First-principles data

* Ti<sub>4</sub>CrC<sub>4</sub> (I4/m, no. 87): PET-OMat-S (machine-learned potential) shear modulus (Hill average) 124.2 GPa, Young's modulus (Hill average) 309.4 GPa, elastic constant C11 381.6 GPa, elastic constant C12 118.8 GPa, elastic constant C13 95.43 GPa, elastic constant C33 441.6 GPa
* Ba<sub>2</sub>TcH<sub>7</sub> (Cm, no. 8): PET-OMat-S+D3(BJ) (machine-learned potential) shear modulus (Hill average) 11.44 GPa, Young's modulus (Hill average) 31.15 GPa, Poisson's ratio (Hill average) 0.362, longitudinal speed of sound in a polycrystal 3.412 km/s, transverse speed of sound in a polycrystal 1.587 km/s, elastic Debye temperature 221.4 K
* In<sub>2</sub>Ga<sub>2</sub>AlAs<sub>5</sub> (R3m, no. 160): PET-OMAD-S (machine-learned potential) shear modulus (Hill average) 29.52 GPa, Young's modulus (Hill average) 75.87 GPa, elastic constant C11 103.3 GPa, elastic constant C12 38.98 GPa, elastic constant C13 32.12 GPa, elastic constant C33 116.5 GPa
* GdSc<sub>5</sub>TeO<sub>12</sub> (P1, no. 1): MACE-MPA-0 (machine-learned potential) shear modulus (Hill average) 69.95 GPa, Young's modulus (Hill average) 181.8 GPa, highest zone-centre vibration of the computed cell 682.4 cm⁻¹, energy of mixing from Gd6TeO12 and Sc6TeO12 in the R-3 structure 11.97 meV/atom, Poisson's ratio (Hill average) 0.300, longitudinal speed of sound in a polycrystal 6.979 km/s
* BaB2HfO6 (R-3): PBEsol shear modulus (Hill average) 40.43 GPa, Young's modulus (Hill average) 106.7 GPa, elastic constant C11 245.1 GPa, elastic constant C12 76.34 GPa, elastic constant C13 69.59 GPa
* Hg<sub>2</sub>Zn<sub>3</sub>Se<sub>4</sub>Te (R3m, no. 160): PBEsol shear modulus (Hill average) 18.52 GPa, Young's modulus (Hill average) 49.87 GPa, elastic constant C11 80.43 GPa, elastic constant C12 38.55 GPa, elastic constant C13 37.48 GPa, elastic constant C33 102.2 GPa
* CdZn<sub>3</sub>O<sub>4</sub> (Pmm2, no. 25): PBEsol shear modulus (Hill average) 31.97 GPa, Young's modulus (Hill average) 88.80 GPa, Poisson's ratio (Hill average) 0.389, longitudinal speed of sound in a polycrystal 5.370 km/s, transverse speed of sound in a polycrystal 2.292 km/s
* Ti<sub>2</sub>VC<sub>2</sub>Si (P3m1, no. 156): PET-MAD-S 1.6 (machine-learned potential) shear modulus (Hill average) 126.8 GPa, Young's modulus (Hill average) 309.1 GPa, elastic constant C11 321.1 GPa, elastic constant C12 98.49 GPa, elastic constant C13 118.5 GPa, elastic constant C33 333.8 GPa
* LiRhPdZn (F-43m, no. 216): PET-OMAD-S (machine-learned potential) shear modulus (Hill average) 51.67 GPa, Young's modulus (Hill average) 137.8 GPa, elastic constant C11 175.3 GPa, elastic constant C12 118.9 GPa, elastic constant C44 77.44 GPa, Poisson's ratio (Hill average) 0.333
* La<sub>4</sub>Zr<sub>4</sub>Bi<sub>3</sub>Pb (I4mm, no. 107): PET-MAD-S 1.6 (machine-learned potential) shear modulus (Hill average) 25.73 GPa, Young's modulus (Hill average) 67.37 GPa, highest zone-centre vibration of the computed cell 176.8 cm⁻¹, energy of mixing from LaZrBi and LaZrPb in the P4/nmm structure -1.368 meV/atom, Poisson's ratio (Hill average) 0.309, longitudinal speed of sound in a polycrystal 3.357 km/s
* MgCd<sub>3</sub>S<sub>4</sub> (P-43m, no. 215): r2SCAN shear modulus (Hill average) 18.10 GPa, Young's modulus (Hill average) 49.41 GPa, elastic constant C11 74.01 GPa, elastic constant C12 54.42 GPa, elastic constant C44 27.28 GPa
* LiBa2TiO6 (Fm-3m): MACE-MPA-0 (machine-learned potential) shear modulus (Hill average) 21.53 GPa, Young's modulus (Hill average) 58.83 GPa, elastic constant C11 95.10 GPa, elastic constant C12 62.39 GPa, elastic constant C44 25.88 GPa, Poisson's ratio (Hill average) 0.366
* YCd<sub>2</sub>SbO<sub>6</sub> (R3, no. 146): MACE-MPA-0 (machine-learned potential) shear modulus (Hill average) 58.99 GPa, Young's modulus (Hill average) 155.1 GPa, elastic constant C11 247.7 GPa, elastic constant C12 121.8 GPa, elastic constant C13 96.83 GPa, elastic constant C33 165.6 GPa
* In<sub>4</sub>AlP<sub>4</sub>As (Imm2, no. 44): PET-OMAD-S (machine-learned potential) shear modulus (Hill average) 30.94 GPa, Young's modulus (Hill average) 80.02 GPa, Poisson's ratio (Hill average) 0.293, Vickers hardness (empirical estimate) 4.673 GPa, longitudinal speed of sound in a polycrystal 4.804 km/s, transverse speed of sound in a polycrystal 2.600 km/s
* LuSc<sub>3</sub>In<sub>2</sub>N<sub>6</sub> (P3m1, no. 156): PET-OMat-S (machine-learned potential) shear modulus (Hill average) 116.9 GPa, Young's modulus (Hill average) 288.5 GPa, elastic constant C11 355.1 GPa, elastic constant C12 103.1 GPa, elastic constant C13 88.14 GPa, elastic constant C33 358.9 GPa
* Fe<sub>6</sub>InPb<sub>5</sub> (Imm2, no. 44): PET-OMat-S (machine-learned potential) shear modulus (Hill average) 27.38 GPa, Young's modulus (Hill average) 71.91 GPa, highest zone-centre vibration of the computed cell 204.3 cm⁻¹, energy of mixing from FeIn and FePb in the P6/mmm structure -13.16 meV/atom, Poisson's ratio (Hill average) 0.313, longitudinal speed of sound in a polycrystal 3.112 km/s
* Pd<sub>4</sub>AgAu<sub>3</sub> (R-3m, no. 166): EAM (force field) shear modulus (Hill average) 38.20 GPa, Young's modulus (Hill average) 106.7 GPa, elastic constant C11 233.2 GPa, elastic constant C12 144.4 GPa, elastic constant C13 136.4 GPa, elastic constant C33 248.8 GPa
* Mg4HgSeTe4 (Imm2): PET-OMAD-S (machine-learned potential) shear modulus (Hill average) 10.16 GPa, Young's modulus (Hill average) 27.86 GPa, highest zone-centre vibration of the computed cell 275.7 cm⁻¹, Poisson's ratio (Hill average) 0.372, longitudinal speed of sound in a polycrystal 3.298 km/s, transverse speed of sound in a polycrystal 1.490 km/s
* Cs<sub>2</sub>FCl (R-3m, no. 166): PBEsol shear modulus (Hill average) 8.13 GPa, Young's modulus (Hill average) 21.36 GPa, elastic constant C11 27.23 GPa, elastic constant C12 13.21 GPa, elastic constant C13 15.50 GPa
* BaScMg (Imma, no. 74): PET-MAD-S 1.6 (machine-learned potential) shear modulus (Hill average) 11.58 GPa, Young's modulus (Hill average) 29.53 GPa, Poisson's ratio (Hill average) 0.275, longitudinal speed of sound in a polycrystal 3.355 km/s, transverse speed of sound in a polycrystal 1.869 km/s, elastic Debye temperature 190.3 K
* CuAu-ordered CuInS2 (P-4m2): LDA shear modulus (Hill average) 28.14 GPa, Young's modulus (Hill average) 75.99 GPa, energy relative to the I-42d structure 2.02 meV/atom, Poisson's ratio (Hill average) 0.350, longitudinal speed of sound in a polycrystal 4.940 km/s, transverse speed of sound in a polycrystal 2.373 km/s
* InPO<sub>4</sub> (I-4, no. 82): PBEsol shear modulus (Hill average) 8.71 GPa, Young's modulus (Hill average) 22.38 GPa, energy relative to the I41/amd structure 53.06 meV/atom, Poisson's ratio (Hill average) 0.284, longitudinal speed of sound in a polycrystal 2.945 km/s
* Sr<sub>2</sub>Ag<sub>2</sub>Al (Immm, no. 71): MACE-MPA-0 (machine-learned potential) shear modulus (Hill average) 18.40 GPa, Young's modulus (Hill average) 46.69 GPa, Poisson's ratio (Hill average) 0.269, longitudinal speed of sound in a polycrystal 3.412 km/s, transverse speed of sound in a polycrystal 1.919 km/s, elastic Debye temperature 209.9 K
* Y<sub>2</sub>CuIn (Fm-3m, no. 225): PET-OMat-S (machine-learned potential) shear modulus (Hill average) 26.56 GPa, Young's modulus (Hill average) 69.76 GPa, elastic constant C11 85.02 GPa, elastic constant C12 50.83 GPa, elastic constant C44 35.69 GPa, Poisson's ratio (Hill average) 0.313